Calculated properties

1. Hg3ZnSTe3 (space group R3m), -1.2% biaxial strain in the (11-20) plane: LDA strain energy 2.008 meV atom⁻¹, direction-averaged in-plane stress σip (positive for tension) -0.885 GPa
2. K2NiF4-type Ba₂O₄Zr, -1.5% equibiaxial strain in (001): rigid-ion Morse (force field) (remark: without LO-TO splitting) highest phonon wavenumber at q = 0 (without LO–TO splitting) 941 cm-1
3. BaCuZr (space group P4/nmm), in the unit cell of BaZrPt: GGA-PBEsol N(E) within ~0.2 eV of EF 1.219 states/eV per atom, free-carrier plasma energy averaged over all directions 3.281 eV, in-plane Drude plasma frequency 3.627 eV, bulk resistivity × MFP, directional mean 13.17 10⁻¹⁶ Ω m², resistivity–mean free path product in the basal plane 10.76 10⁻¹⁶ Ω m², bulk resistivity × MFP, c direction 23.92 10⁻¹⁶ Ω m²
4. NaCl (space group P42/mnm): HSE06 calculated band-gap energy 6.17 eV; vs observed: NaCl (NaCl structure, Fm-3m): band gap = 8.5 eV (approximate value)
5. Hg₄Se₂Te₃Zn (space group Imm2), applied [001]–[010] shear of +1.5%: r²SCAN calculated band-gap energy 0.00 eV
6. AsGaInSb (space group Pmc2₁): AM05 (remark: doubtful: it includes the strain energy of another functional's geometry) enthalpy of formation -0.14 eV/atom
7. Ni2AuSn (space group Cmcm): MACE-MPA-0 (machine-learned potential) isotropic shear modulus μ (Hill approximation) 35.57 GPa, Young's modulus E in the Hill approximation 98.62 GPa, νH 0.386, longitudinal wave velocity of the polycrystalline aggregate 3.980 km s⁻¹, shear sound speed (polycrystalline) 1.713 km s⁻¹, θD^el 234.6 K
8. alpha-BeO, -1% equibiaxial strain in (101̄0): GGA-PBEsol strain energy 2.316 meV atom⁻¹, direction-averaged in-plane stress σip (positive for tension) -5.066 GPa
9. AgBiOSe (space group P4/nmm): rVV10 average volume per atom 19.9 Å³/atom
10. BaCa2MgO (space group P4/mmm), on the lattice of BaSr2MgO: r²SCAN lowest zone-center optical phonon frequency (negative if imaginary) -125.3 cm-1
11. Cs2CdSnBr6 (space group Fm-3m): HSE06 enthalpy of formation -1.39 eV/atom
12. NaSeTeY (space group I2₁2₁2₁): GGA-PBEsol εs 13.2
13. Br₆LiRu (space group R3̄): r²SCAN (remark: not the ground state) lowest zone-center optical phonon frequency (negative if imaginary) 58.44 cm-1
14. AsHNaRb (space group P3m1): GGA-PBEsol enthalpy of formation -0.33 eV/atom
15. FeIn₂RuSc₂ (space group Amm2): SOGGA K0 122 GPa
16. Mg3ZnSe4 (space group R-3m): GGA-PBEsol harmonic mean of the directional hole effective masses 0.565 m_e, isotropic shear modulus μ (Hill approximation) 40.67 GPa, Young's modulus E in the Hill approximation 101.9 GPa, c11 123.1 GPa, c12 43.46 GPa
17. CaNP (space group P2₁/m): r²SCAN lowest zone-center optical phonon frequency (negative if imaginary) 119.7 cm-1
18. PdRb₂S₂ (space group Immm), +1% [100] uniaxial strain: GGA-PBEsol εs 9.5
19. TiS2 (space group P63mc), +2.4% biaxial strain in the (0001) plane, other dimensions held: rVV10 lowest zone-center optical phonon frequency (negative if imaginary) 20.50 cm-1
20. GeMgS₄Zn₂ (space group Pmm2): r²SCAN+rVV10 average volume per atom 24.3 Å³/atom
21. H₂NNa (space group P4̄2₁m), -1.5% equibiaxial strain in (001): r²SCAN+D3(BJ) lowest zone-center optical phonon frequency (negative if imaginary) 149.2 cm-1
22. CsRb2NbSe3Te (space group Cm), +1% uniaxial strain along [010]: HSE06 lattice parameter a 9.095 Å, cell length b 10.98 Å, length of lattice vector c 7.771 Å, theoretical density 3.861 g/cc, mean nearest-neighbour distance 2.831 Å, shortest bond length from Rb to its first coordination sphere 3.404 Å
23. Ni2Ge (space group P63/mmc), +0.5% biaxial strain in the (11-20) plane: HSE06 average volume per atom 11.5 Å³/atom
24. Ti2FeIr2PdAl2 (space group P-4m2): optB88-vdW N(E) within ~0.2 eV of EF 0.494 states/eV per atom, near-EF spin polarization 37.96 %, maximum atom-resolved spin moment 0.805 μ_B
25. CMoNTi (space group R3̄m): PET-OMAD-S (machine-learned potential) c44 158.7 GPa, νH 0.321, longitudinal wave velocity of the polycrystalline aggregate 7.510 km s⁻¹, shear sound speed (polycrystalline) 3.854 km s⁻¹, θD^el 600.0 K
26. Co4PtNi (space group P6/mmm), at 9 GPa: r²SCAN relative volume variation -3.772 %
27. LaAuGa6 (space group P4/mmm), at 15 GPa: HSE06 lowest zone-center optical phonon frequency (negative if imaginary) 38.48 cm-1
28. Te₂Ti (space group P6₃mc): r²SCAN+rVV10 enthalpy of formation -0.83 eV/atom; vs observed: Te2Ti (P-3m1): formation enthalpy = -50.9 kcal/mol
29. AsC₂SbY₄ (space group P6̄m2): PET-OMat-S (machine-learned potential) isotropic shear modulus μ (Hill approximation) 40.68 GPa, Young's modulus E in the Hill approximation 105.2 GPa, c11 130.9 GPa, c12 67.80 GPa, c13 53.15 GPa, c33 155.6 GPa
30. CoIrPt4 (space group C2/m): HSE06 (remark: doubtful) average volume per atom 14.7 Å³/atom
31. CuO (space group P4₂/mmc): vdW-DF N(E) within ~0.2 eV of EF 0.567 states/eV per atom, average vF 2.871 10⁵ m/s
32. Cl₆MgZn₂ (space group C2/m), in the unit cell of MgCd₂Cl₆: r²SCAN+D3(BJ) mean nearest-neighbour distance 2.512 Å, average distance from the Zn site to its 6 nearest neighbors 2.518 Å